Calculated properties

At the MACE-MPA-0 (machine-learned potential) level, Ti3Cu2Ru (Pmmn) shows a bulk modulus K of 138 GPa. According to DFT (r2SCAN), Ga3PAsSb (Imm2) has a bulk modulus K of 68 GPa.